Task: estimate the ωB97X-D3(BJ) result for gaseous HfF4(NHMe2)⁺ (doublet, in loosely held pieces, cation of: (dimethylamine)tetrafluorohafnium).
Answer: minimum Hf-F distance 1.888 Å and r(Hf-N) 4.699 Å

Q: What does ωB97X-D3(BJ) give for gaseous HfF4(OMe2)⁻ (doublet, anion of: (dimethyl ether)tetrafluorohafnium) (remark: the ion is at best metastable)?
A: The minimum Hf–F distance between central atom and ligand is 1.981 Å, the largest Hf–F separation between centre and ligand is 2.008 Å, the r(Hf-O) is 2.713 Å, the minimum bond angle θ(F–Hf–F) is 90 degrees, the maximum F-Hf-F angle is 170 degrees and the smallest angle subtended at hafnium by its fluorine and oxygen neighbours is 74 degrees.

Q: What does ωB97X-D3(BJ) give for gaseous HfF3(NH3) (name: amminetrifluorohafnium)?
A: The minimum Hf–F distance between central atom and ligand is 1.923 Å, the largest Hf–F separation between centre and ligand is 1.941 Å, the r(Hf-N) is 2.399 Å, the minimum bond angle θ(F–Hf–F) is 108 degrees, the maximum F-Hf-F angle is 133 degrees and the smallest angle subtended at hafnium by its fluorine and nitrogen neighbours is 79 degrees.